{"compound": "rhombohedral perovskite LaAlO3", "system": "Rh_Al", "method": "DFT (r2SCAN)", "remark": "the spin is unsure; this charge state isn't settled", "local magnetic moment on the Rh atom in charge state +2, within its PAW sphere [μ_B]": 1.08, "local magnetic moment on the Rh atom in charge state +1, within its PAW sphere [μ_B]": 0.63, "local magnetic moment on the Rh atom in charge state -1, within its PAW sphere [μ_B]": 0.79}